Calculated properties

Task: estimate the r²SCAN result for cubic EuRu₄Sb₁₂ (space group Im3̄).
Answer: μ0M 0.18 T and spin polarization of the density of states at the Fermi level 28 %
Experimentally, it has a saturation moment per atom of 0.429 μB (filled skutterudite, single crystal, printed per Eu).

Q: What does r²SCAN+U give for LiZnNiF6 (space group P42nm)?
A: The μ0M is 0.12 T.

Q: What does r²SCAN+U give for trigonal LiCaVF₆ (space group P312)?
A: The μ0M is 0.21 T.

Task: estimate the r²SCAN result for tetragonal ScHfCu₂ (space group P4/mmm).
Answer: μ0M 0.061 T and spin polarization of the density of states at the Fermi level 15 %